hexagonal La3AlTiS7 [P6_3, hexagonal] by DFT (r2SCAN) → calculated E_gap 0.2 eV
Lu2ZnS4 [Fd-3m] by r²SCAN+rVV10 → calculated E_gap 1.0 eV [experimental value: Lu2ZnS4 (olivine type, Pnma): band gap = 3.7 eV]
orthorhombic VSiO4 [Cmcm, orthorhombic] by hybrid DFT (HSE06) → calculated E_gap 3.5 eV
monoclinic C16H20B2N2 [P2_1/c, monoclinic] by hybrid DFT (HSE06) → calculated E_gap 2.4 eV
rhombohedral lead cyanamide (PbCN2) [R-3m, rhombohedral] by optB86b-vdW → calculated E_gap 1.0 eV
rhombohedral Li6VSe4Br3 [R3, rhombohedral] by hybrid DFT (HSE06) → calculated E_gap 2.6 eV
Ge4As2Te7 [R3m] by r²SCAN+rVV10 → calculated E_gap 0.0 eV
rhombohedral GdAu3O6 [R-3, rhombohedral] by hybrid DFT (HSE06) → calculated E_gap 2.7 eV
trigonal trifluorosulfonium tetrafluoroborate ((SF3)(BF4)) [P3m1, trigonal] by hybrid DFT (HSE06) → calculated E_gap 7.3 eV
triclinic PdSi4O9N2 [P-1, triclinic] by hybrid DFT (HSE06) → calculated E_gap 3.7 eV
CSe2 [Cmce] by hybrid DFT (HSE06) → calculated E_gap 2.5 eV
monoclinic HfSi2O6 [C2, monoclinic] by DFT (r2SCAN) → calculated E_gap 5.8 eV
PbTa2O6 [R-3m] by r²SCANh → calculated E_gap 4.4 eV
monoclinic Sn3W2O9 [C2, monoclinic] by r²SCANh → calculated E_gap 2.9 eV
rhombohedral perovskite BiAlO3 by DFT (r2SCAN) → calculated E_gap 3.5 eV
Ba4In2O7 [Cmcm] by hybrid DFT (HSE06) → calculated E_gap 2.9 eV
tetragonal HfTaN2 [P4/mmm, tetragonal] by DFT (r2SCAN) → calculated E_gap 0.0 eV
monoclinic K4ZnSeS2 [P2_1, monoclinic] by hybrid DFT (HSE06) → calculated E_gap 2.8 eV
orthorhombic HgZn3 [Pnma, orthorhombic] by DFT (r2SCAN) → calculated E_gap 0.0 eV
orthorhombic Mg2SnGeN4 [Pmn2_1, orthorhombic] by hybrid DFT (HSE06) → calculated E_gap 2.8 eV
Ba5Nb2O9 [I4/mmm] by hybrid DFT (HSE06) → calculated E_gap 0.0 eV
tetragonal Li4Ca2LaTe2 [P4/nmm, tetragonal], no spin by DFT (r2SCAN) → calculated E_gap 0.0 eV
trigonal Au3NbTe4 [P-3m1, trigonal] by hybrid DFT (HSE06) → calculated E_gap 0.0 eV
cubic Ac2Ge2O7 [Fd-3m, cubic] by hybrid DFT (HSE06) → calculated E_gap 3.0 eV